Simulation summary

* Ru3FeMg3Sb2TeO20 (No. 35): r2SCAN shear modulus 89 GPa, Young's modulus 228 GPa
* Ag2CuO(SeO3) (Pc): r²SCAN+rVV10 energy of formation -0.6 eV per atom
* indium carbide In3C2 (No. 47): r2SCAN density 6.24 g/cm³, energy above competing phases 217 meV/atom, cohesive energy 4.27 eV/atom, states at Fermi level 0.30 per eV per atom
* vanadium(IV) oxide (VO2) (No. 61): r²SCAN+U density 4.47 g/cm³ [lab value: VO2 (P21/c): density = 4.65 g/cm³]
* HgBaGe2O6 (No. 2): r2SCAN energy of formation -1.8 eV per atom
* chromium tin sulfide Cr3SnS8 (No. 166): r2SCAN energy of formation -0.6 eV per atom
* ordered Sn0.8Si0.2 (No. 76): r2SCAN volume 32 Å³ per atom
* phosphorus(V) chloride (PCl5) (No. 129): HSE06 theoretical least direct gap 3.84 eV